{"compound": "a-InGaZnO4 at a low density of 5.24 g/cm³", "system": "H atom (neighbours Zn at 1.68 Å (which has 3 O), Zn at 1.74 Å (4 O); nearest O at 2.38 and 2.44 Å) with the most spin in its sphere at an O vacancy holding two H (charge +1; as two H on metals; the missing O was bonded to 2 In and 2 Zn; nearest metals In at 2.0 Å, In at 2.2 Å, Zn at 2.2 Å, Zn at 2.3 Å and Ga at 3.4 Å)", "method": "r²SCAN", "remark": "a learned potential made the glass; this form is never the stable one in HSE06", "¹H Fermi contact hyperfine coupling [MHz]": 625, "smallest-magnitude eigenvalue of the ¹H hyperfine matrix [MHz]": 624, "intermediate-magnitude principal value of the ¹H hyperfine tensor [MHz]": 624, "A_max(¹H) (hyperfine principal value of largest magnitude) [MHz]": 628}